Calculated properties

With r²SCAN, we obtain for Nb2RaK2O7 in I4/mmm a number of 3p electrons per potassium atom in filled states of 6.0, a centroid of the occupied K 3p PDOS (E_VBM = 0) of -12.09 eV, a number of 4d electrons per niobium atom in filled states of 2.6, a centroid of the occupied Nb 4d PDOS (E_VBM = 0) of -3.57 eV, a number of 2p electrons per oxygen atom in filled states of 5.0 and a centroid of the occupied O 2p PDOS (E_VBM = 0) of -2.18 eV.

Calculations on TaYEu2O6 in P21/c with r²SCAN yield a ΔE_hull of 0.0 meV atom⁻¹, a cohesive energy of the solid of 6.79 eV atom⁻¹, a crystallographic density Dx of 8.00 g/cm³ and a formation energy per atom including spin-orbit coupling of -3.441 eV atom⁻¹.

With HSE, we obtain for PuBi3Tl3S8 in R-3m a calculated bandgap energy of 1.17 eV.

Calculations on nickel(II) chromite in Ima2 with GW (G0W0 from r2SCAN) yield a calculated energy gap including spin-orbit interaction of 2.32 eV, a quasiparticle residue at the top of the valence band of 0.69 and a quasiparticle weight at the conduction band minimum of 0.64. In the lab, NiCr2O4 (spinel, Fd-3m) shows an optical gap of 1.8 eV (ceramic, 298 K, direct-transition plot, UV-Vis absorption).

Calculations on In2IrMg6 in P-62m with r²SCAN yield an ε″ (interband, 3 eV) of 14 and an ε″ (interband, 5 eV) of 2.7.

Calculations on PtFe3As4 in Pm with r²SCAN yield an average volume per atom of 15.3 A^3/atom.

Calculations on PtNi8Co4 in C2/m with r²SCAN (remark: metallic, and in good metals electrons carry most of the heat) yield a Pugh ratio (K/G) of 2.48, a longitudinal wave velocity of 5.66 km s⁻¹, a sound velocity vT (shear mode) of 2.90 km s⁻¹, a Debye sound velocity vD of 3.25 km s⁻¹, a Debye temperature TD of 435 K and a minimum lattice contribution to the thermal conductivity of 1.3 W m⁻¹ K⁻¹.

With r²SCAN, we obtain for Ga3CuPd4Sr2 in P-4m2 a CIE L* of 82, a color coordinate a* of 1, a yellowness (b*) of 9 and a chroma in the CIE L*a*b* colour space of 9.